First-principles data

compound, space group, system, theory, remark, m_e* [m₀], experimental value
SrO2, #139, on the lattice of BaO2, PBEsol, doubtful, 0.65, -
MgZn2O3, #36, -3% biaxial strain in the (001) plane, PBE+D3(BJ), -, 0.23, -
YNbO4, #4, -, r²SCAN, doubtful, 1.73, -
rhombohedral BaTiO3, -, -1.6% uniaxial strain along [0001], GLLB-SC, -, 1.08, unstrained BaTiO3 (P4mm): electron mass 6.5 m_e
LiAuO, #70, -, PBE, -, 1.38, -
ScInTe3, #156, -, PBE+D3(BJ), doubtful: the gap is so narrow that the bands may be inverted, 0.44, -
ordered Hf0.5Zr0.5O2, #59, at 1.5 GPa, PBEsol, -, 0.88, -
ordered Ge0.5Si0.5O2, #69, at 8 GPa, r²SCAN, -, 0.58, -
B3 AlAs, -, -, PBE+D3(BJ), -, 0.42, "electron mass 0.35 m_e (density-of-states, approximate)"
Li2SnF6, #162, -, PBE, -, 0.80, -
Sn3SiC4, P-43m, -, LDA, -, 0.47, -
SnS, -, "nanosheet, on the lattice of SnSe", LDA, -, 0.19, -